ordered In0.25Ga0.75Te in P3m1, no. 156, +1.5% uniaxial strain along [1-100], other dimensions held by TASK → calculated direct band gap 1.068 eV
YPt2PbP in P4/nmm, no. 129 by PBE → V/N 21 Å³/atom
Cs2RbYCl6 in Fm-3m, no. 225 by PBE (remark: without LO-TO splitting) → highest Γ-point phonon frequency 273 cm-1
TaMo in Cmmm, no. 65 by PBEsol (remark: doubtful: it includes the strain energy of another functional's geometry) → enthalpy of formation -0.1 eV per atom